Computed values

crystal; symmetry; case; functional; Voronoi atomic spin population ρ [electrons]
baddeleyite-type HfO₂; -; F-Lu pair (F_O–Lu_Hf), charge +1, spin 1/2, on the O site with 3 Hf at a mean 2.08 Å, about C1 symmetry, nucleus: Hf with 7 O at 2.06 to 2.18 Å, 2.13 Å from the atom with the most spin; PBEsol on HSE06 geometries; -0.012
4H-SiC; P63mc; Be on Si's site next to Ge on Si's site, 4H polytype, charge -1, spin 1/2, on the hexagonal site of Si and the hexagonal site of Si, about C1 symmetry, nucleus: Si with 4 C at 1.86 to 1.90 Å, 1.86 Å from the atom with the most spin; r²SCAN on HSE06 geometries; 0.004